At the r²SCAN level, Cd$_\text{Mg}$ in MgSc$_3$Ir$_2$ (space group P4/mmm) (substitution level 1/4) shows a substitution energy of -0.48 eV.